Calculated properties

According to DFT (PBEsol), Al3NPAs (space group P3m1) (under uniaxial strain of -1% in the [1-100] direction) has a V/N of 17.5 A^3/atom.
At the r2SCAN meta-GGA level, Ti3Sn (space group P4/mmm) shows a V/N of 17.9 A^3/atom.
At the r2SCAN meta-GGA level, Y6BiO12 (space group R-3) ((11-20) in-plane biaxial strain of -3%) shows a V/N of 13.5 A^3/atom.
According to DFT-LDA, Ni4GeSi (space group P4mm) has a V/N of 11.3 A^3/atom.
At the MACE-MPA-0 (machine-learned potential) level, PdPt3B2 (space group Pm) shows a V/N of 13.3 A^3/atom.
At the r2SCAN meta-GGA level, Be3MgTe4 (space group P-43m) shows a V/N of 25.3 A^3/atom.
At the PET-MAD-S 1.6 (machine-learned potential) level, ZrV4Mo (space group F-43m) shows a V/N of 15.1 A^3/atom.
According to DFT (PBEsol), CoNi2Al (space group R-3m) has a V/N of 11.2 A^3/atom.